DFT results

At the DFT-r2SCAN level, an As substitutional on Al (As_Al) in monoclinic ordered In0.125Al0.875N (Cm, no. 8) (an ordered alloy, on the 2a site with 4 N neighbours at a mean 1.91 Å) shows a dNN(As–N) at q = 0 of 1.94 Å, an As displacement from the ideal lattice site, charge state 0 of 0.11 Å, a dNN(As–N) at q = -1 of 1.99 Å, an As displacement from the ideal lattice site, charge state -1 of 0.43 Å, a dNN(As–N) at q = -2 of 2.01 Å and an As displacement from the ideal lattice site, charge state -2 of 0.56 Å.

At the DFT-r2SCAN level, an As substitutional on N (As_N) in monoclinic ordered Ga0.125Al0.875N (Cm, no. 8) (an ordered alloy, on the 2a site with 3 Al + 1 Ga neighbours at a mean 1.91 Å) shows a dNN(As–N) at q = +6 of 1.88 Å, an As displacement from the ideal lattice site, charge state +6 of 1.55 Å, a dNN(As–Al) at q = +2 of 2.28 Å, an As displacement from the ideal lattice site, charge state +2 of 0.08 Å, a dNN(As–Al) at q = +1 of 2.25 Å and an As displacement from the ideal lattice site, charge state +1 of 0.10 Å.

At the DD-RSH-CAM level, an As substitutional on In (As_In) in wurtzite indium nitride shows a dNN(As–N) at q = +2 of 1.85 Å and an As displacement from the ideal lattice site, charge state +2 of 0.01 Å.

At the DFT-r2SCAN level, an As substitutional on Al (As_Al) in w-aluminum nitride shows a dNN(As–N) at q = 0 of 1.93 Å, an As displacement from the ideal lattice site, charge state 0 of 0.02 Å, a dNN(As–N) at q = -1 of 1.96 Å, an As displacement from the ideal lattice site, charge state -1 of 0.37 Å, a dNN(As–N) at q = -2 of 2.01 Å and an As displacement from the ideal lattice site, charge state -2 of 0.54 Å.

According to DFT-r2SCAN, As on Si's site in α-Si3N4 (P31c) (on the 6c site with 4 N neighbours at a mean 1.74 Å) has a dNN(As–N) at q = -1 of 1.89 Å, an As displacement from the ideal lattice site, charge state -1 of 1.46 Å, a dNN(As–N) at q = -3 of 1.91 Å and an As displacement from the ideal lattice site, charge state -3 of 1.71 Å.

At the DD-RSH-CAM level, As on N's site in Ta3N5 (Cmcm) (on the 8f site with 4 Ta neighbours at a mean 2.12 Å) (remark: this charge state isn't settled) shows a dNN(As–N) at q = +3 of 1.93 Å, an As displacement from the ideal lattice site, charge state +3 of 2.24 Å, a dNN(As–N) at q = 0 of 1.98 Å and an As displacement from the ideal lattice site, charge state 0 of 2.07 Å.

At the DFT-r2SCAN level, As in an interstitial position (As_i) in sinoite (disilicon dinitride oxide) shows a dNN(As–N) at q = +3 of 2.12 Å, a dNN(As–O) at q = +2 of 2.10 Å, a dNN(As–O) at q = +1 of 2.21 Å, a dNN(As–O) at q = 0 of 2.11 Å, a dNN(As–O) at q = -1 of 2.15 Å and a dNN(As–Si) at q = -3 of 2.21 Å.

At the DFT-HSE06 level, an As substitutional on Si (As_Si) in orthorhombic Si2CN4 (silicon carbodiimide nitride) (Aea2, no. 41) (remark: this charge state isn't settled) shows a dNN(As–N) at q = +1 of 1.74 Å, an As displacement from the ideal lattice site, charge state +1 of 0.04 Å, a dNN(As–N) at q = -1 of 1.91 Å, an As displacement from the ideal lattice site, charge state -1 of 0.40 Å, a dNN(As–N) at q = -3 of 1.91 Å and an As displacement from the ideal lattice site, charge state -3 of 1.08 Å.

According to DFT-HSE06, As in an interstitial position (As_i) in monoclinic Al7BN8 (Cm, no. 8) (an ordered alloy) has a dNN(As–N) at q = +3 of 1.81 Å, a dNN(As–N) at q = +2 of 1.88 Å, a dNN(As–N) at q = +1 of 1.92 Å, a dNN(As–B) at q = 0 of 1.90 Å, a dNN(As–B) at q = -1 of 1.91 Å and a dNN(As–B) at q = -2 of 1.86 Å.